Q: What does r2SCAN+rVV10 give for Hg1 P2 Rb2 Zn1 (P-6m2)?
A: The density is 4.99 g/cm3, the energy above the convex hull of competing phases is 59 meV per atom and the cohesive energy Ec is 2.29 eV/atom.

Task: estimate the r2SCAN+rVV10 result for P2 Pt1 Rb2 (Cmcm).
Answer: density 5.05 g/cm3, energy above the convex hull of competing phases -5 meV per atom and cohesive energy Ec 3.61 eV/atom